First-principles data

- Na2TlBiI4Br2 in P1: PBEsol+D3(BJ) (remark: doubtful: it includes the strain energy of another functional's geometry) energy of mixing from Na2TlBiI6 and Na2TlBiBr6 in the R3 structure 6.328 meV/atom